DFT results

According to r2SCAN ΔSCF on r2SCAN+rVV10 geometries, a surface O atom (bonded to H and 3 Al; donating an H bond to O; 1.3 Å below the surface's top heavy atom; one of 5 alike) of hydroxylated α-Al2O3(1-102), with 4.1 terminal OH and 4.1 bridging OH per nm² has an E$_{B}$(O 1s) (E$_{vac}$ = 0, calibrated to one experimental line) of 537.24 eV, an O 1s core-level shift with respect to the substrate line of 1.41 eV, an O 1s BE shift from the substrate line (initial-state part only) of 0.97 eV and a core-hole screening contribution to the O 1s BE shift relative to the substrate signal of 0.44 eV.

According to r2SCAN+rVV10, the etch step *ReF3 + *F → ReF4(g) (the Re is an adatom, and takes F from the terrace) on (0001) surface of rhenium carrying 8.6 F per nm² on the terrace (A = 1.05 nm² per surface cell) (remark: not checked against measurements; the open-shell product is less sure) has an overall reaction energy to the desorbed products of 3.77 eV and a desorption energy of the gaseous reaction product of 3.94 eV.

According to ωB97X-D3(BJ), gaseous MoCp2Me (name: bis(cyclopentadienyl)(methyl)molybdenum) has a Mo partial atomic charge (Hirshfeld) of 0.41 e, a partial charge per Cp ligand (Hirshfeld) of -0.09 e, a methyl ligand charge (Hirshfeld) of -0.24 e, a Hirshfeld ρ$_{s}$(Mo) of 0.79, a Hirshfeld spin population on each cyclopentadienyl ligand of 0.09 and a Hirshfeld spin population of the methyl group of 0.03.

At the rev-vdW-DF2 level, Ru(CH$_{2}$CHCHCH$_{2}$)(ads) on Ru(0001) (remark: this method missed its lab check) shows a reaction energy of formation from solid ruthenium, gaseous CH$_{4}$ and gaseous H$_{2}$ of 3.79 eV.

At the ωB97M(2)//PBE0-D3(BJ) level, the gas-phase reaction [InH2Me]2 → 2 InH2Me (remark: not checked against measurements) shows a dissociation enthalpy at 298 K of 98.7 kJ mol⁻¹.

According to ωB97M-V//ωB97X-D3(BJ), the gas-phase ion-pair formation e⁻ + ZnEt(CF3) → ZnEt⁺ + CF3⁻ + e⁻ (remark: not checked against measurements) has a thermodynamic threshold (T = 0 K) of 8.38 eV.

At the rev-vdW-DF2 level, CuCl/θ-CuAl$_{2}$(001) (Al-terminated) (remark: some starts fell apart, so it may be short-lived) shows a ΔZPE_ads of 0.03 eV, a net charge of the adsorbed species by Bader analysis of -1.30 e, a work function change upon adsorption at one adsorbate per 1.46 nm² of 0.29 eV and a highest adsorbate normal-mode frequency (harmonic approximation) of 263 cm⁻¹.

According to TASK on r2SCAN geometries, InGaZnO4 (R3m) with Sn on 6.25% of the Ga sites (7.7×10²⁰ cm⁻³) (crystal with Ga and Zn in separate layers, periodic array of neutral dopants, at the undoped r2SCAN lattice, no spin-orbit coupling) (remark: not checked against measurements) has an E$_{F}$ − E$_{CBM}$ of 0.878 eV.

According to HSE06, Se$_{\mathrm{N}}$ in beta-trisilicon tetranitride (on N bonded to 3 Si at 1.74 Å on average, magnetization 1 μB per cell at charge -2 and 0 μB per cell at charge -3) (remark: it has rearranged away from the named sites; one charge is never the lowest (negative U)) has a ΔQ (-2/-3) of 7.07 amu^½ Å and a maximum atomic displacement between charge states -2 and -3 of 0.59 angstrom.

According to LC-ωPBE-D3(BJ)/SMD//B3LYP-D4, the aqueous cleavage of the Si-Si bond of Si(OSiH3)(SiH3)(OH)-SiH3 (a cluster model of silicon with oxygen) by F⁻ (extra explicit waters: 3, etchant: 1 M, mechanism: associative, path: alternative to the lowest found) (remark: this method missed its lab check) has a ΔG‡(25 °C, largest rise from reactants or any earlier minimum) of 65.0 kJ mol⁻¹.

According to r2SCAN with a full core hole, an O atom (neighbours Ga at 1.85 Å (which has 4 O), In at 2.08 Å (5 O), In at 2.09 Å (5 O)) in InGaZnO$_{4}$ (amorphous, low density, 5.53 g/cm³) (melt-quench model no. 3, without defects, 1 eV smearing, energy calibration from the experimental ZnO peak position) (remark: such values missed their lab check; a learned potential made the glass) has an O K-edge XANES onset energy at σ = 0.25 Mb of 531.82 eV, an O K-edge absorption centroid position in the 528–548 eV window of 538.66 eV, an O K-edge XAS peak position (1st of 3 peaks) of 533.7 eV, an O K-edge XAS peak position (peak 2 of 3) of 538.8 eV and an O K-edge absorption peak energy (3rd of 3 peaks) of 544.1 eV.

At the r2SCAN level, Ge (Fd-3m) with In on 3.12% of the Ge sites (1.4×10²¹ cm⁻³) (periodic array of neutral dopants, at the undoped r2SCAN lattice, no spin-orbit coupling, conduction band edge taken at L) (remark: not checked against measurements) shows a Γ-valley energy relative to the conduction band minimum in the undoped host of -0.062 eV, a doping-induced change in the conduction valley offset E$_{Γ}$ − E$_{c}$ of 0.013 eV, an E$_{Δ}$ − E$_{CBM}$ (undoped, valley at k = 0.81 k$_{X}$) of 0.346 eV and a dopant-induced change in the offset from the band edge of the conduction valley at 0.81 of the Γ–X line of -0.018 eV.

According to HSE06-D3(BJ)//r2SCAN+rVV10, the ligand transfer O* + Hhfac → O-H* + hfac*, which hands hfac to a top Cu atom (originally bonded to 3 O) on clean CuO(111) (A = 1.39 nm² per surface cell) (remark: not checked against measurements; r2SCAN+rVV10 distorts this crystal's cell) has an E$_{ads}$ before reaction (negative = bound) of -0.88 eV, an energy of reaction, separated reactants to product of -2.23 eV and a reaction energy (from the separated reactants to the product, in the surface's lowest form found) of -2.31 eV.

According to r2SCAN, an In atom (bonded to 6 O at 2.11 to 2.41 Å) in amorphous In-Ga-Zn-O (In:Ga:Zn = 10:1:1) (quenched structure 4, no defects) (remark: such values missed their lab check, which had only other elements; a learned potential made the glass) has a quadrupole coupling constant C_Q of ¹¹⁵In of 214 MHz and a quadrupolar asymmetry of 0.89.

At the r2SCAN+rVV10 level, CHF3 adsorbed on Ge(100)-(2×1), with one Cl on each dimer atom (coverage 0.78 per nm², intact) shows a smallest interatomic distance between non-bonded adsorbate F and surface Cl atoms of 3.26 angstrom, a largest C-F bond length change upon adsorption of 0.002 angstrom and a largest C-H bond length change upon adsorption of 0.000 angstrom.

At the RPBE ΔSCF on r2SCAN+rVV10 geometries level, a C atom (bonded to O and Ru, and to 3 Mo of the surface; one of 3 alike) of intact adsorbed tricarbonyl(2,3-dimethylbutadiene)ruthenium on clean Mo(110) (areal coverage of 0.89 per square nanometer) (remark: its lab check passed, but had no case like this; at best metastable, as a reacted form is lower) shows a C 1s core-level binding energy relative to E$_{F}$ (calibrated against one experimental peak) of 284.77 eV.

According to HSE06, Li-Zr co-doped wurtzite GaN with 12.5% Li and 25% Zr on the cation sites (fully relaxed, single Ga$_{30}$Zr$_{12}$Li$_{6}$N$_{48}$ SQS) (remark: the same calculation in r2SCAN+rVV10 missed its lab check) has an optical dielectric constant normal to the c-axis of 5.58 and an ε∞ (E ∥ c) of 5.80.

At the CCSD(T)//PBE0-D3(BJ) level, the gas-phase reaction Ti(SiH3)Cl3 → TiCl3 + SiH3 (remark: not checked against measurements) shows a bond dissociation enthalpy at 298 K of 173.6 kJ mol⁻¹.

At the scalar-relativistic r2SCAN level, an isolated neutral Si–Zr atom pair (state: lowest found, energy reference: free atoms) (remark: not checked against measurements) shows an E$_{int}$ at R = 0.2 Å of 10367.8 eV, an E$_{int}$ at R = 0.25 Å of 6365.9 eV, an E$_{int}$ at R = 0.3 Å of 4147.5 eV, an E$_{int}$ at R = 0.35 Å of 2855.5 eV, an E$_{int}$ at R = 0.4 Å of 2057.2 eV and an E$_{int}$ at R = 0.45 Å of 1514.2 eV.

At the transition-state theory on r2SCAN+rVV10 level, the reaction O-H* + HfCp(OMe)3 → O-Hf(C5H5)(OMe)2* + MeOH (HfCp(OMe)3 = (cyclopentadienyl)trimethoxohafnium) on wurtzite CoO(0001) with 5.7 bridging OH per nm² (a model of cobalt's native oxide) (1.40 nm² cell, gas at 10 Pa) (remark: this method missed its lab check on sticking probabilities; includes a rearrangement of the surface) shows a log10(r$_{net}$ / s⁻¹) per site at 150 °C, competing reactions neglected of 4.1, a log10(r$_{net}$ / s⁻¹) per site at 250 °C, competing reactions neglected of 4.1, a log10(r$_{net}$ / s⁻¹) per site at 350 °C, competing reactions neglected of 4.1 and a log10(r$_{net}$ / s⁻¹) per site at 450 °C, competing reactions neglected of 4.0.

According to r2SCAN+rVV10, (001)-oriented polar orthorhombic Hf$_{0.5}$Zr$_{0.5}$O$_{2}$ (space group Pca2_1) between short-circuited (110)-oriented iridium electrodes (8 cation planes thick, ordered alloy, fcc Ir strained to fit the film, abrupt single-domain model, polarization counted from cubic fluorite, polarized from bottom to top, with one O moved from the film's outermost layer into the electrode at the bottom interface, one per 79 Å², neutral cell, planes counted from the interface that the polarization points away from) (remark: not checked against measurements) has a local density of states at the Fermi energy in cation plane 1 of 0.046 per eV per cation, a local density of states at the Fermi energy in cation plane 2 of 0.0033 per eV per cation, a local density of states at the Fermi energy in cation plane 3 of 0.00020 per eV per cation, a local density of states at the Fermi energy in cation plane 4 of 1.3e-05 per eV per cation, a local density of states at the Fermi energy in cation plane 5 of 2.9e-05 per eV per cation and a local density of states at the Fermi energy in cation plane 6 of 0.00039 per eV per cation.

At the r2SCAN+rVV10 level, the reaction Si-O + HCl → Si-Cl + H-O of one molecule with one Si-O bond in organosilica glass (SiCOH) with Si:CH3 = 3:1 (model composition Si$_{30}$C$_{10}$O$_{55}$H$_{30}$) (after reaction at a single site chosen for low TS energy (bond length 1.65 Å, attacked Si bound to 3 O and 1 C, leaving O bound to 2 Si at 122° to the reacting bond)) (remark: the glass is a bond-switching model) shows a net Bader charge of the silicon atom under attack of 3.07 e, a Bader effective charge of the departing O atom of -1.46 e, a Bader charge on the Cl atom of the molecule of -0.76 e and a net atomic charge of the transferred H from Bader analysis of 0.64 e.

At the PBE0-D3(BJ) level, the gas-phase reaction PH2(OtBu) → PH2 + OtBu shows a d(P-O) to the leaving ligand in the reactant of 1.629 angstrom, a total bond order to the leaving ligand (Wiberg-Mayer analysis) of 0.88, a compliance-based force constant of the bond that breaks of 439 N/m, a Q$_{Bader}$(L), L = leaving ligand, reactant geometry of -0.76 e and a D$_{e}$ to unrelaxed fragments of 337 kJ mol⁻¹.

According to PBE0-D3(BJ)//ωB97X-D3(BJ), the initial complex formed between AlF$_{3}$ and N$_{2}$H$_{4}$ in the gas phase before protolytic cleavage to Al(NH$_{2}$NH)F$_{2}$ and HF (multiplicity: singlet) (remark: not checked against measurements) has an enthalpy at 298 K with respect to the infinitely separated reactants of -171.2 kJ mol⁻¹.

At the ωB97M-V/C-PCM//B3LYP-D4 level, the aqueous cleavage of the Sb-O bond of Sb(OH)2-OSb(OH)2 (a cluster model of the native oxide of a III-V compound of Sb) by HF with H3O⁺ (3 extra explicit H2O, [preassociated etchant] = 1 M, associative mechanism) (remark: this method missed its lab check; rough, as its top isn't a saddle) shows a ΔG‡(25 °C, largest rise from reactants or any earlier minimum) of 47.7 kJ mol⁻¹ and a log10 of the pseudo-first-order Eyring rate constant per bond in s⁻¹ at 25 °C and 1 mol/L preassociated etchant of 4.4.

At the r2SCAN-D4//PBE0-D3(BJ) level, the gas-phase reaction Si(allyl)(NMe2)3 → Si(NMe2)3 + allyl (remark: not checked against measurements) shows a bond dissociation enthalpy at 298 K of 277.4 kJ mol⁻¹.

According to r2SCAN+rVV10, ZrO$_{2}$:Mn (Pca2₁, 6.25% cation-site substitution, 3.12% of O sites vacant for charge balance) (stress-free, single Zr$_{30}$Mn$_{2}$O$_{62}$ special quasirandom structure, collective polarization reversal through the nonpolar tetragonal intermediate) has a transition-state volume per cation of 33.92 Å³ and a computed band gap (at the transition state) of 2.16 eV.

According to scalar-relativistic PBE0, an isolated neutral Ca–As atom pair (state: lowest found, energy reference: free atoms) (remark: not checked against measurements) has an E$_{int}$ at R = 0.5 Å of 1209.7 eV, an E$_{int}$ at R = 0.6 Å of 666.2 eV, an E$_{int}$ at R = 0.7 Å of 403.0 eV, an E$_{int}$ at R = 0.8 Å of 260.1 eV, an E$_{int}$ at R = 0.9 Å of 171.7 eV and an E$_{int}$ at R = 1 Å of 113.4 eV.

According to PBEsol on rescaled r2SCAN geometries, a free-standing 0.78 nm thick (001) film of MoSi2 in I4/mmm (6 atomic layers, both faces Si-terminated and cut 1.29 Å above the next Mo layer, with 9.7 H atoms/nm² adsorbed in an ordered layer on the top face) (remark: this method missed its lab check on elements' work functions) has an average work function of the top and bottom surfaces of 4.59 eV.

At the r2SCAN level, the O$_{\mathrm{i}}$-H$_{\mathrm{i}}$ complex in monoclinic ordered Hf$_{0.5}$Zr$_{0.5}$O$_{2}$ in Pc, No. 7 (polar orthorhombic phase, Hf and Zr in alternate (001) planes, charge +1, at a 3-fold site of O, C1 symmetry, local vibrational mode: the 2nd highest of 4, mainly a stretch of O-O) (remark: its lab check passed, but had no case like this) shows a harmonic frequency ω of 977 cm⁻¹, an ω$_{harm}$ (¹⁶O→¹⁸O at defect O) of 952 cm⁻¹ and a localized-mode frequency in the harmonic approximation with an O at 1.45 Å from the defect's O labeled as ¹⁸O rather than ¹⁶O of 947 cm⁻¹.

According to rev-vdW-DF2//r2SCAN+rVV10, the reaction Ru(EtCp)(dmpd) → Ru(EtCp)* + dmpd* (Ru(EtCp)(dmpd) = (2,4-dimethylpentadienyl)(ethylcyclopentadienyl)ruthenium) at a full inhibitor layer of ethanol (bound by EtOH → C2H5O* + ½ H2; 6.7 per nm²) on clean TiN(100) (slab cell with a surface area of 1.78 nm²) (remark: not checked against measurements; a surface atom is drawn up, over an unknown barrier; from a constrained structure, not a true saddle) has a TS energy relative to separated reactants of 7.11 eV, a ΔE‡ (from the adsorbed state) of 7.59 eV and a ΔE$_{TS}$, inhibited minus uninhibited surface, each at its best site of 6.74 eV.

At the r2SCAN level, the 24 Zn atoms in amorphous In-Ga-Zn-O (In:Ga:Zn = 4:2:3) (quenched structure 1, no defects) (remark: not checked against measurements; a learned potential made the glass) shows an initial-state Zn 1s core-electron binding energy (CEBE) relative to the mean of all Zn atoms, averaged across the 18 with bonds to 4 O of -0.03 eV and an initial-state Zn 1s core-electron binding energy (CEBE) relative to the mean of all Zn atoms, averaged across the 5 with bonds to 5 O of -0.07 eV.